Calculated properties

| Compound | Space group | Case | Functional | Remark | Result |
|---|---|---|---|---|---|
| NaSeO4 | P-1 | - | PBEsol | - | elastic Debye temperature θD 284.7 K |
| Zr2N2O | I4/mmm | +1% biaxial strain in the (100) plane | SCAN+rVV10 | - | strain energy per atom 1.917 meV/atom; average in-plane stress (tensile positive) 1.833 GPa |
| MoPt2S6 | C2/m | - | vdW-DF-C09 | - | N(E) within ~0.2 eV of EF 0.383 states/eV per atom; degree of spin polarisation around EF 15.48 %; highest spin moment of any atom 1.114 μB |
| K2Sn4SeS7 | P1 | +2% biaxial strain in the (010) plane | PET-OMAD-S (machine-learned potential) | - | volume per atom 30.1 Å³ per atom |
| CsTmTe2 | R-3m | on the lattice of TmTlTe2 | PBEsol | - | average nearest-neighbor distance ⟨dNN⟩ 3.082 Å; ⟨dNN⟩ (Cs site, 6-fold coordination) 3.468 Å |
| Ni2PdRhGe2 | P4mm | - | LDA | doubtful: it includes the strain energy of another functional's geometry | E_f -0.49 eV atom⁻¹ |
| PuGa2 | P6/mmm | - | r²SCAN | doubtful | lowest q = 0 optical phonon frequency ν_opt (minus sign if imaginary) 48.67 cm^-1 |
| Cu2ZnSiTe4 | Ama2 | - | HSE06 | doubtful: it includes the strain energy of another functional's geometry | energy relative to the ordered I-42m structure 4.782 meV/atom |